Computed values

Si3≡C• dangling bond near the SiO2/4H-SiC polar-face interfaces, model 4, 0.9 Å from the SiO2/4H-SiC(000-1) C-face interface (interface 2), on the 4H-SiC side; TASK (remark: one site in one model; one charge is only metastable; the same calculation in HSE06 failed its lab check); trap energy E_T − E_V for the +1/0 transition, with E_V of 4H-SiC -0.36 eV